DFT results

At the harmonic transition-state theory on rev-vdW-DF2 level, HF_ads → F_ads + H_ads on the (321) surface of molybdenum (remark: this method missed its lab check on barriers) shows a log10 of the forward rate constant in s⁻¹ (200 °C) of 12.9, a log10 of the forward rate constant in s⁻¹ (300 °C) of 12.9, a log10 of the forward rate constant in s⁻¹ (400 °C) of 12.9, a log10 of the backward rate constant in s⁻¹ (300 °C, per site at unit coverages) of -5.3 and a log10 of the reaction probability per collision from the gas (300 °C) of 0.0.
At the harmonic transition-state theory on r2SCAN+rVV10//rev-vdW-DF2 level, the reaction N2H4* + O* → NH2NH* + OH* on Ru(10-11) (remark: the same calculation in rev-vdW-DF2 missed its lab check on barriers; the barrier may be too low, as DFT didn't follow the whole path) shows a log10 of the forward rate constant in s⁻¹ (200 °C, per site at unit coverages) of 7.6, a log10 of the forward rate constant in s⁻¹ (300 °C, per site at unit coverages) of 8.5, a log10 of the forward rate constant in s⁻¹ (400 °C, per site at unit coverages) of 9.1 and a log10 of the backward rate constant in s⁻¹ (300 °C, per site at unit coverages) of 5.0.
At the harmonic transition-state theory on RPBE//rev-vdW-DF2 level, the splitting of CH3* into CH2* and H* on the (111) face of rhodium already carrying 6.0 CH3 per square nanometer (1.01 nm² cell) (remark: the search may have missed a lower arrangement of the layer) shows a log10 of the forward rate constant in s⁻¹ (200 °C) of 11.2, a log10 of the forward rate constant in s⁻¹ (300 °C) of 11.5, a log10 of the forward rate constant in s⁻¹ (400 °C) of 11.7 and a log10 of the backward rate constant in s⁻¹ (300 °C, per site at unit coverages) of 8.3.
According to harmonic transition-state theory on rev-vdW-DF2, the surface reaction Zn(C2H5)(ads) + IrF6(ads) → Zn(C2H5)F(ads) + IrF5(ads) on Ir(111) (remark: this method missed its lab check on barriers; a lower minimum lies just before the saddle) has a log10 of the forward rate constant in s⁻¹ (200 °C, per site at unit coverages) of 5.7, a log10 of the forward rate constant in s⁻¹ (300 °C, per site at unit coverages) of 7.0 and a log10 of the forward rate constant in s⁻¹ (400 °C, per site at unit coverages) of 7.9.
According to harmonic transition-state theory on rev-vdW-DF2, H transfer from adsorbed NH3 to the Mo/Si-terminated tetragonal MoSi2(110) surface to give NH2* and H* (remark: this method missed its lab check on barriers) has a log10 of the forward rate constant in s⁻¹ (200 °C) of -1.7, a log10 of the forward rate constant in s⁻¹ (300 °C) of 0.8, a log10 of the forward rate constant in s⁻¹ (400 °C) of 2.6, a log10 of the backward rate constant in s⁻¹ (300 °C, per site at unit coverages) of 1.0 and a log10 of the reaction probability per collision from the gas (300 °C) of -4.8.